Simulation summary

HSE06 gives Cs3I9Rh2 (space group P-3m1) a calculated lowest direct bandgap of 1.24 eV.
r2SCAN+rVV10 gives FLaPo (space group P6_3/mmc) a net spin moment of 0.0 μ_B/atom.